Computed values

formula  case  functional  remark  result
a free-standing (100) film of 2 cation layers cut from polar orthorhombic (Pca21) ZrO2  polar axis c, with 2 × (O replaced by 2 F) on each face per 26 Å² cell  r²SCAN+rVV10  not checked against measurements  cation interlayer relaxation Δd_1,2 vs. bulk (counted from the surface inward, top and bottom averaged) 1.7 %
a free-standing (010) film of 6 cation layers cut from polar orthorhombic (Pca21) Hf0.5Zr0.5O2  polar axis c, Hf and Zr in alternate planes, at +3% biaxial strain, bare  r²SCAN+rVV10  this method missed its lab check  cation interlayer relaxation Δd_1,2 vs. bulk (counted from the surface inward, top and bottom averaged) -5.1 %; cation interlayer relaxation Δd_2,3 vs. bulk (counted from the surface inward, top and bottom averaged) 0.6 %; cation interlayer relaxation Δd_3,4 vs. bulk (counted from the surface inward, top and bottom averaged) -1.9 %
M-phase (P21/c) HfO2 (-111) film with 5 layers of metal ions and vacuum on both sides  with 4 × (O added as a peroxide) on each face per 44 Å² cell  r²SCAN+rVV10  not checked against measurements  cation interlayer relaxation Δd_1,2 vs. bulk (counted from the surface inward, top and bottom averaged) 0.5 %; cation interlayer relaxation Δd_2,3 vs. bulk (counted from the surface inward, top and bottom averaged) -0.2 %